According to r2SCAN meta-GGA, Au3 Ca1 Ge1 in #129 has a magnitude of e²qQ/h at the Ge site of 7.96 MHz and a highest Ge NQR frequency of 1.33 MHz.
At the r2SCAN meta-GGA level, Ca2RhZn in Amm2 shows a Vzz at the Rh nucleus of 1.80 ×10²¹ V/m², a rhodium electric field gradient (EFG) asymmetry parameter of 0.54, a Vzz at the Zn nucleus of -6.18 ×10²¹ V/m², a zinc electric field gradient (EFG) asymmetry parameter of 0.80, a magnitude of e²qQ/h at the Zn site of 18.2 MHz and a highest Zn NQR frequency of 4.99 MHz.
According to r2SCAN meta-GGA, Nd2Zn3Ge6 in Cmcm has an average QTAIM charge of Nd of 1.49 e, an average QTAIM charge of Zn of 0.11 e and an average QTAIM charge of Ge of -0.55 e.
According to r2SCAN+rVV10, Ca4 Sb2 Te1 in #122 has a pressure derivative of the band gap of -30.7 meV/GPa, a computed dE_g/d ln V of 1.30 eV, a computed dE_g^dir/d ln V of 1.39 eV and a bulk modulus of elasticity of 42.4 GPa.
According to r2SCAN meta-GGA, ordered Mg0.8Zn0.2In in #2 has a shear modulus of elasticity of 15.9 GPa, a Young's modulus of 42.9 GPa, a Poisson's ratio ν of 0.35, a mass per unit volume of 5.50 g/cm³, a bulk modulus of elasticity of 48.4 GPa and a universal anisotropy of 0.41.
At the r2SCAN meta-GGA level, Pd2 Pt5 V1 in #55 shows a μ_V of 1.17 Bohr magnetons and a μ_Pd of -0.08 Bohr magnetons.
At the r2SCAN meta-GGA level, Ge2 Ru3 Si1 Y3 in #189 shows a mean interband ε″ (800–2500 nm) of 24.
According to r2SCAN meta-GGA, Ni3 Sc2 Si2 in #55 has a perceptual lightness L* of 78, an a* value of 1, a CIE b* of 5 and a C*ab of 5.
According to r2SCAN meta-GGA, Mg1 Ni1 Sn6 Sr2 in #164 has a density of states at the Fermi level with spin-orbit coupling of 0.56 per eV per atom.
At the r2SCAN shifted to the HSE06 gap + SOC level, Cs2PaSI5 in I4mm shows a refractive index for 589 nm light polarised normal to the c axis of 2.11 and an index of refraction along c at a wavelength of 589 nm of 2.13.
According to r2SCAN meta-GGA, Mg1 Rh5 Ti4 in #123 (remark: elastically unstable) has an elastic tensor component C11 of 196 GPa, an elastic tensor component C12 of 207 GPa, an elastic tensor component C13 of 131 GPa, an elastic tensor component C33 of 252 GPa, an elastic tensor component C44 of 63.4 GPa and an elastic tensor component C66 of 71.8 GPa.
According to HSE06 hybrid DFT, MnPdTe2 in R3m has a computed bandgap of 0.00 eV.
At the r2SCAN meta-GGA level, La2NiPN in P21/m shows an average QTAIM charge of La of 1.63 e, an average QTAIM charge of Ni of -0.14 e, an average QTAIM charge of P of -1.45 e and an average QTAIM charge of N of -1.67 e.
According to r2SCAN meta-GGA, Au3 Sr1 Zn2 in #63 has a nearest-neighbour bond length d(Au–Zn) of 2.56 angstrom and a nearest-neighbour bond length d(Sr–Au) of 3.30 angstrom.
At the r2SCAN meta-GGA level, In1 Ru6 V5 in #71 shows a nearest-neighbour bond length d(V–Ru) of 2.55 angstrom and a nearest-neighbour bond length d(Ru–In) of 2.69 angstrom.
According to r2SCAN shifted to the HSE06 gap + SOC, Bi1 I1 Te1 in #156 has a static index of refraction (electronic only) of 3.84, an ε_inf of 14.8, an index of refraction at 589 nm of 4.18, a long-wavelength birefringence of 0.673, a Δn at 589 nm of 0.050 and a direct absorption onset at α = 1 μm⁻¹ of 0.58 eV. Experiment gives Bi1 I1 Te1 (P3m1) an electronic permittivity of 19 (in the basal plane).
According to r2SCAN meta-GGA, ordered Sr0.5Ca0.5ZrO3 in #65 has an elastic tensor component C11 of 291 GPa, an elastic tensor component C12 of 60.4 GPa, an elastic tensor component C13 of 93.4 GPa, an elastic tensor component C22 of 277 GPa, an elastic tensor component C23 of 98.9 GPa and an elastic tensor component C33 of 380 GPa.
According to r2SCAN meta-GGA, Sr4CaSi3 in I4/mcm has a Sr 4d projected DOS at the Fermi level (states/eV per Sr atom) of 0.098, a Ca 3d projected DOS at the Fermi level (states/eV per Ca atom) of 0.11 and a Si 3p projected DOS at the Fermi level (states/eV per Si atom) of 0.22.
At the r2SCAN meta-GGA level, Ru3 V2 Zn1 in #123 shows a mean interband ε″ (800–2500 nm) of 36.
At the r2SCAN meta-GGA level, LaCr2Si2C in P4/mmm shows a perceptual lightness L* of 75, an a* value of 0.00, a CIE b* of 1 and a C*ab of 2.
At the r2SCAN meta-GGA level, Rb3TiF8 in Cmcm shows a density-of-states mass of conduction electrons of 23 m_e, a 300 K effective density of conduction-band states NC of 2.9e+21 cm⁻³, an E(next same-spin CB) − E(lowest CB) of 0.00 eV, an exchange splitting between the conduction band minima of the two spin channels of 2.50 eV, a mh* of 18 m_e and a hole DOS effective mass of 9.8 m_e.
According to HSE06 hybrid DFT, goosecreekite (CaAl2Si6O16·5H2O) has a computed direct gap Eg^dir of 7.12 eV and a computed electronic band gap Eg with SOC included of 7.09 eV.
At the r2SCAN shifted to the HSE06 gap + SOC level, RaPaO2N in P4/mmm shows a refractive index for 589 nm light polarised normal to the c axis of 2.19 and an index of refraction along c at a wavelength of 589 nm of 2.49.
At the r2SCAN meta-GGA level, Bi1 Pd2 Sb1 in #187 shows an E_form of -0.36 eV per atom.
According to r2SCAN shifted to the HSE06 gap, Li7 Np1 O6 in #146 has a static index of refraction (electronic only) of 1.78, an ε_inf of 3.18, an index of refraction at 589 nm of 1.81, a long-wavelength birefringence of 0.038, a Δn at 589 nm of 0.039 and a reciprocal dispersive power of 37.
At the HSE06 hybrid DFT level, At1 Br1 Ga2 in #12 shows a computed direct gap Eg^dir of 1.02 eV, a computed electronic band gap Eg with SOC included of 0.65 eV and a computed minimum vertical band gap in the presence of SOC of 0.78 eV.
At the r2SCAN+U level, Li1 Ni1 O4 Pd1 in #74 shows a Vzz at the Li nucleus of 0.033 ×10²¹ V/m², a lithium electric field gradient (EFG) asymmetry parameter of 0.92, a magnitude of e²qQ/h at the Li site of 0.032 MHz, a highest Li NQR frequency of 0.018 MHz, a Vzz at the Ni nucleus of -6.17 ×10²¹ V/m² and a nickel electric field gradient (EFG) asymmetry parameter of 0.26.
At the r2SCAN shifted to the HSE06 gap level, C4 N4 Ni1 Zn1 in #132 shows a refractive index for 589 nm light polarised normal to the c axis of 1.62 and an index of refraction along c at a wavelength of 589 nm of 1.75.
According to r2SCAN meta-GGA, Cu4 La3 Pt2 in #12 has an E_form of -0.61 eV per atom.
According to r2SCAN+rVV10, Ba2 Ce1 S4 in #55 has a convex hull distance ΔE_hull of 6 meV atom⁻¹, an atomisation energy per atom of 5.32 eV per atom and a mass per unit volume of 4.35 g/cm³.
At the r2SCAN meta-GGA level, LaAsO in P21/m shows a magnitude of e²qQ/h at the As site of 189 MHz, a highest As NQR frequency of 109 MHz, a Vzz at the O nucleus of 0.45 ×10²¹ V/m², an oxygen electric field gradient (EFG) asymmetry parameter of 0.45, a magnitude of e²qQ/h at the O site of 0.276 MHz and a highest O NQR frequency of 0.080 MHz.
At the r2SCAN meta-GGA level, Mg1 Pd2 V1 in #123 shows a bulk resistivity times mean free path along the axis where the product is largest of 25.2 ×10⁻¹⁶ Ω m².